Ca₉Te₂SeC₉ (space group P6̄2m) | PBEsol+D3(BJ) (remark: doubtful: it includes the strain energy of another functional's geometry) | formation energy -0.5 eV/atom